PBE0 gives TiSiC₂ (P3m1, no. 156) a theoretical smallest direct gap of 2.582 eV.
SCAN gives Ga₂SeTe₂ (R3̄m, no. 166) (using the Sb₂SeTe₂ cell parameters) a density of states within about 0.2 eV of the Fermi level of 0.439 states/eV per atom.
TASK predicts that HfZr3S8 (P-43m) (remark: doubtful) has a hole mass (harmonic mean over directions) of 1.174 m_e.
PET-MAD-S 1.6+D3(BJ) (machine-learned potential) predicts that Li2Co3NbO8 (R-3m) (-3% uniaxial strain along [1-100], other dimensions held) has an energy relative to the unstrained cell of 7.236 meV/atom and a uniaxial stress, positive in tension of -8.293 GPa.